Formula	Symmetry	Case	Method	Remark	Result
TiTaRu2	Cmmm	neutral ruthenium vacancy (8-fold site), cell size N_atoms = 24	r2SCAN	-	DOS near EF (about ±0.4 eV) 0.637 states/eV per atom
Co5B2Si	Fmmm	cobalt-site iridium (3-fold site), 1 in every 20 substituted	r2SCAN	-	lattice parameter along the a axis 7.810 angstrom; unit cell dimension b 7.851 angstrom; c-axis lattice parameter 9.823 angstrom; mean dopant–neighbour distance over the 3 closest atoms 2.190 angstrom; lattice volume change on a per-atom basis 1.825 %
Sc3CoIn	P6_3/mmc	cobalt-site nickel, 1 in every 6 substituted	r²SCAN+rVV10	-	DOS near EF (about ±0.4 eV) 0.762 states/eV per atom
CuZnCr4S8	I-4m2	neutral sulfur on the chromium site, cell size N_atoms = 28	PBEsol	-	DOS near EF (about ±0.4 eV) 0.246 states/eV per atom; degree of spin polarisation around EF 69.68 %; total spin moment ms of the cell 19.96 μB; largest atomic spin magnetic moment 2.709 μB
AuAg4In	P3m1	(11-20) surface, 8.9 Å film	r2SCAN	doubtful	DOS near EF (about ±0.2 eV) 0.351 states/eV per atom
InGa2Sn	P4/nmm	(100) surface, 7.4 Å film	LDA	doubtful	DOS near EF (about ±0.2 eV) 0.336 states/eV per atom
(110) ZrMnRh2 surface	Fm-3m	4.4 Å slab	SevenNet-0 (machine-learned potential)	-	surface energy 1.47 J m⁻²
RbCl	R3m	Se substituting for Cl (site 2 of 2), 1 in 14	r2SCAN	doubtful: two programs disagree under PBEsol	largest atomic spin magnetic moment 0.819 μB
WMoS3Te	R3m	tellurium-site bismuth, 1 in every 4 substituted	HSE06+D3(BJ)	-	theoretical largest Eg near the Fermi energy 0.531 eV; theoretical gap between the highest occupied and lowest unoccupied levels 0.000 eV
MgZn2Se3	I-4m2	-	MS0	-	theoretical largest Eg near the Fermi energy 2.243 eV; theoretical gap between the highest occupied and lowest unoccupied levels 2.243 eV
In3GaAlAsSb4	Pm	-	r2SCAN	-	mass density 5.286 g/cm3; average distance from each atom to its closest neighbor 2.672 angstrom; c-axis lattice parameter 18.39 angstrom; lattice angle β of the conventional cell 97.97 °; mean separation ⟨d⟩ between indium and its 4 closest neighbors 2.795 angstrom; mean separation ⟨d⟩ between gallium and its 4 closest neighbors 2.656 angstrom
(11-20) La2IrAg surface	R-3m	12.6 Å slab	BEEF-vdW	doubtful: it includes the strain energy of another functional's geometry	surface energy 0.89 J m⁻²
BaPd4B	Pnma	(001) surface, 17.9 Å film	SevenNet-0 (machine-learned potential)	-	surface energy 0.68 J m⁻²
(100) K2TiF5 surface	Immm	4.0 Å slab	HSE06	-	surface energy 0.38 J m⁻²
(100) Ga2Al3O8 surface	C2/m	13.5 Å slab	r2SCAN	-	surface energy 1.19 J m⁻²
IrRhZn4Si2	P-6m2	-	PBEsol	-	volume per atom 14.4 Å³/atom
Ni5CuGe2	Pbam	neutral nickel on the copper site, 32-atom host supercell, chemical potentials taken from the elemental phases	PBEsol	-	energy of formation -0.46 eV
(110) CoPtNi3 surface	I4mm	7.3 Å slab	HISS	doubtful	work function Φ 4.51 eV
(001) Gd2SCl4 surface	C2/c	6.8 Å slab	PBEsol	-	largest atomic spin magnetic moment 6.916 μB
Ta3VPt4	Fmm2	-	r2SCAN	-	DOS near EF (about ±0.4 eV) 0.579 states/eV per atom; degree of spin polarisation around EF -19.85 %; largest atomic spin magnetic moment 1.516 μB; E_mix (ref. VPt and TaPt, both Pmma) -31.65 meV atom⁻¹
Zr2NbAg	-	(110) thin film, ca. 7 Å thick	r2SCAN	-	theoretical Eg 0.00 eV
Hf3Zr6N	Cmc21	(010) surface, 8.4 Å film	r2SCAN	-	work function Φ 3.47 eV
LaCuO3	R-3c	copper-site manganese, 1 in every 8 substituted	r2SCAN	-	lattice parameter along the a axis 5.500 angstrom; c-axis lattice parameter 13.19 angstrom; mean dopant–neighbour distance over the 6 closest atoms 1.901 angstrom; lattice volume change on a per-atom basis 0.545 %
Fr2NiF4	I4/mmm	-	HSE06	-	formation energy per atom -2.49 eV atom⁻¹